Simulation summary

PbZnBP2O9 (space group P-1) / r2SCAN shifted to the HSE06 gap / refractive index at 589 nm for light polarized at 38° to a 1.78 / principal refractive index at 589 nm (18° from b) 1.80 / n at 589 nm along the indicatrix axis 22° from the crystallographic c axis 1.89
Ti2AuSn (space group I4/mmm) / r2SCAN meta-GGA / ⟨V_Bader⟩(Ti) 12.1 Å^3 / ⟨V_Bader⟩(Au) 25.1 Å^3 / ⟨V_Bader⟩(Sn) 22.6 Å^3
Ca3Ag8In (space group R3m) / r2SCAN meta-GGA / shear modulus G 23.0 GPa / Young's modulus 61.8 GPa / Poisson ratio (ν) 0.34 / density ρ 7.15 g/cm3 / K 65.9 GPa / universal anisotropy index A^U 0.45
L10 MnPd (space group P4/mmm) / r2SCAN meta-GGA (remark: metallic, and in good metals electrons carry most of the heat) / carrier thermal conductivity LσT at room temperature calculated with PBEsol 61 W/m·K / bulk/shear modulus ratio 1.95 / speed of longitudinal sound waves 5.14 km s⁻¹ / transverse sound velocity 2.84 km s⁻¹ / average sound velocity 3.16 km s⁻¹ / Debye temperature T_D 385 K / minimum lattice thermal conductivity 1.0 W/m·K
Ca2AuAl7 (space group P-4m2) / r2SCAN meta-GGA / optical dielectric constant (real part, 633 nm) 4.8 / imaginary part of the dielectric constant at a wavelength of 633 nm 32
MnSbTe2I (space group C2/m) / r2SCAN+rVV10 / energy offset ΔE to the next same-spin valence band 0.01 eV
Cr5P3 (space group P6_3/mcm) / r2SCAN meta-GGA / NN Cr–P separation 2.30 Å
CaZrMn4Si4 (space group P4/mmm) / r2SCAN meta-GGA / K_0 128 GPa
PbMnNpO5 (space group P-1) / r2SCAN+U / electron occupation of the 6s subshell per lead atom 1.8 / band center ε_6s − E_VBM of occupied Pb states -5.90 eV / electron occupation of the 6p subshell per lead atom 0.9 / band center ε_6p − E_VBM of occupied Pb states -3.41 eV / electron occupation of the 3d subshell per manganese atom 5.1 / band center ε_3d − E_VBM of occupied Mn states -2.30 eV
Be(H2PO2)2 (beryllium phosphinate) (space group P4_12_12) / r2SCAN+rVV10 / bulk/shear modulus ratio 2.43 / speed of longitudinal sound waves 4.34 km s⁻¹ / transverse sound velocity 2.24 km s⁻¹ / average sound velocity 2.51 km s⁻¹ / Debye temperature T_D 338 K / minimum lattice thermal conductivity 1.0 W/m·K
EuOBr (space group P4/nmm) / r2SCAN+rVV10 / magnitude of the Br quadrupole coupling constant 48.6 MHz / max. NQR freq. (Br) 24.3 MHz
BaBi2S4 (space group P-6) / r2SCAN + spin-orbit coupling / SOC-corrected r2SCAN band gap 1.00 eV
LaTiVO6 (space group P3) / r2SCAN meta-GGA / hydrostatic pressure coefficient of the energy gap -10.5 meV/GPa / calculated V(dE_g/dV) 1.35 eV / calculated volume deformation potential of the minimum direct band gap 1.46 eV / K 129 GPa
V12ZnSn3 (space group Pmmm) / r2SCAN meta-GGA / DOS at E_F with SOC 0.54 per eV per atom
Na2UW2O10 (space group P-1) / r2SCAN meta-GGA / valence-band separation E_v1 − E_v2 0.16 eV
Eu2TeI2 (space group P-3m1) / r2SCAN+rVV10 / NN Eu–I separation 3.23 Å / NN Eu–Te separation 3.27 Å
olivine-type Mn2GeSe4 / r2SCAN meta-GGA / stiffness matrix element C11 79.1 GPa / stiffness matrix element C12 34.4 GPa / stiffness matrix element C13 30.5 GPa / stiffness matrix element C22 76.5 GPa / stiffness matrix element C23 29.7 GPa / stiffness matrix element C33 119 GPa
La2Pt6ZnP (space group Pmmn) / r2SCAN meta-GGA / unscreened Drude plasma energy 3.06 eV / smallest eigenvalue of the unscreened plasma frequency tensor 2.81 eV / lowest volume plasmon energy E_p 11.65 eV / opaque-surface solar absorptance α_sol 43 % / visible light transmittance of a 10 nm film 25 % / bandwidth of hyperbolic dispersion 0.00 eV
MnPd2Te3 (space group C2/m) / r2SCAN meta-GGA / average volume per atom 24.3 A^3/atom
Ni2MnSnO6 (space group R3) / r2SCAN+U / stiffness matrix element C15 2.4 GPa
C11H16O3 (space group C222_1) / r2SCAN+rVV10 / stiffness matrix element C44 8.1 GPa / stiffness matrix element C55 6.6 GPa / stiffness matrix element C66 10.1 GPa
CuZnCr4Te8 (space group F-43m) / r2SCAN+rVV10 / NN Cu–Te separation 2.56 Å / NN Zn–Te separation 2.61 Å / NN Cr–Te separation 2.72 Å
Na2FeInO4 (space group P2/m) / r2SCAN+U / ⟨V_Bader⟩(Na) 7.8 Å^3 / ⟨V_Bader⟩(Fe) 8.0 Å^3 / ⟨V_Bader⟩(In) 11.5 Å^3 / ⟨V_Bader⟩(O) 14.2 Å^3
RbCa(CO3)2 (space group C2/c) / r2SCAN meta-GGA / calculated energy gap for the semiconducting spin direction 6.33 eV
Sc4Mo2Al3C3 (space group C2/c) / r2SCAN meta-GGA / average volume per atom 15.5 A^3/atom
Sc2Ti2GeSi (space group P4mm) / r2SCAN meta-GGA / Néel temperature T_N 93 K / mean-field ordering temperature 225 K / Curie–Weiss temperature 205 K / magnon bandwidth 618 meV
VWMo2 (space group P4/mmm) / r2SCAN meta-GGA / V-site V_zz -0.01 ×10²¹ V/m² / Mo-site V_zz -2.10 ×10²¹ V/m² / EFG asymmetry (Mo) 0.75 / magnitude of the Mo quadrupole coupling constant 1.12 MHz / max. NQR freq. (Mo) 0.309 MHz
C15H9F5N2O2 (space group P-1) / r2SCAN+rVV10 / electron density-of-states effective mass 12 m0 / conduction band effective density of states N_c at room temperature 1.1e+21 per cm³ / gap to the next-higher conduction band 0.00 eV / valence-band hole effective mass 26 m0 / hole DOS mass m_dh 15 m0 / valence-band effective DOS at room temperature 1.5e+21 per cm³
SrCaRhP (space group Amm2) / r2SCAN meta-GGA / plasma frequency ω_p 1.23 eV / rms band velocity at the Fermi level 2.83 ×10⁵ m/s / electrical resistivity times electron MFP 98.1 ×10⁻¹⁶ Ω m² / minimum unscreened plasma frequency 0.87 eV / largest principal value of ω_p 1.62 eV / ρ × λ (best axis) 59.0 ×10⁻¹⁶ Ω m²
Na2Y(CO3)2(OH) (space group C2/c) / r2SCAN+rVV10 / E_above_hull 6 meV atom⁻¹ / cohesive energy E_c 5.59 eV per atom / density ρ 3.09 g/cm3
CdOH (space group C2/m) / HSE06 hybrid DFT / calculated E_g^dir 2.83 eV / calculated E_gap with SO coupling 0.99 eV
DyErGeCl2 (space group P3m1) / HSE06 hybrid DFT (remark: 4f levels left out) / calculated E_g^dir 0.91 eV